{"formula": "Ti₆Ca₂O₁₁N₂", "sg": "Cm", "xc": "r2SCAN", "electron effective mass for density of states calculations [mₑ]": 2.6, "effective conduction band density of states (300 K) [cm⁻³]": 1e+20, "energy separation between the two lowest conduction bands [eV]": 0.28, "hole effective mass m_h* [mₑ]": 1.1, "valence-band density-of-states effective mass [mₑ]": 5.0, "300 K effective density of valence-band states N_V [cm⁻³]": 2.8e+20}
{"formula": "Tl4Mg3MnF12", "sg": "Im-3m", "xc": "r2SCAN+U", "electron effective mass for density of states calculations [mₑ]": 0.30, "effective conduction band density of states (300 K) [cm⁻³]": 4.1e+18, "energy difference from the first conduction band to the next with the same spin [eV]": 0.38, "energy separation to the opposite-spin conduction band minimum [eV]": 0.19, "valence-band density-of-states effective mass [mₑ]": 26, "300 K effective density of valence-band states N_V [cm⁻³]": 3.3e+21}
{"formula": "C₁₀H₁₁N₃O₃", "sg": "Cc", "xc": "r2SCAN+rVV10", "electron effective mass for density of states calculations [mₑ]": 5.7, "effective conduction band density of states (300 K) [cm⁻³]": 3.5e+20, "energy separation between the two lowest conduction bands [eV]": 0.00, "hole effective mass m_h* [mₑ]": 2.5, "valence-band density-of-states effective mass [mₑ]": 6.3, "300 K effective density of valence-band states N_V [cm⁻³]": 4e+20}
{"formula": "Mg₃SrCs₄F₁₂", "sg": "R-3m", "xc": "r2SCAN", "electron effective mass for density of states calculations [mₑ]": 0.46, "effective conduction band density of states (300 K) [cm⁻³]": 7.8e+18, "energy separation between the two lowest conduction bands [eV]": 1.32, "hole effective mass m_h* [mₑ]": 41, "valence-band density-of-states effective mass [mₑ]": 17, "300 K effective density of valence-band states N_V [cm⁻³]": 1.7e+21}
{"formula": "ZnMg₂Te₃", "sg": "Cc", "xc": "r2SCAN+rVV10", "electron effective mass for density of states calculations [mₑ]": 0.18, "effective conduction band density of states (300 K) [cm⁻³]": 1.9e+18, "energy separation between the two lowest conduction bands [eV]": 0.38, "hole effective mass m_h* [mₑ]": 0.78, "valence-band density-of-states effective mass [mₑ]": 1.9, "300 K effective density of valence-band states N_V [cm⁻³]": 6.6e+19}
{"formula": "C₁₅H₁₁BF₂N₂", "sg": "C2/c", "xc": "r2SCAN+rVV10", "electron effective mass for density of states calculations [mₑ]": 6.2, "effective conduction band density of states (300 K) [cm⁻³]": 3.9e+20, "energy separation between the two lowest conduction bands [eV]": 0.01, "hole effective mass m_h* [mₑ]": 13, "valence-band density-of-states effective mass [mₑ]": 13, "300 K effective density of valence-band states N_V [cm⁻³]": 1.1e+21}
{"formula": "Y3Au3Bi4", "sg": "I-43d", "xc": "r2SCAN+rVV10", "electron effective mass for density of states calculations [mₑ]": 0.60, "effective conduction band density of states (300 K) [cm⁻³]": 1.2e+19, "energy separation between the two lowest conduction bands [eV]": 0.32, "hole effective mass m_h* [mₑ]": 0.93, "valence-band density-of-states effective mass [mₑ]": 4.7, "300 K effective density of valence-band states N_V [cm⁻³]": 2.5e+20}
{"formula": "KSrPuBr6", "sg": "P-31c", "xc": "r2SCAN+rVV10", "electron effective mass for density of states calculations [mₑ]": 17, "effective conduction band density of states (300 K) [cm⁻³]": 1.7e+21, "energy difference from the first conduction band to the next with the same spin [eV]": 0.00, "energy separation to the opposite-spin conduction band minimum [eV]": 1.68, "valence-band density-of-states effective mass [mₑ]": 22, "300 K effective density of valence-band states N_V [cm⁻³]": 2.7e+21}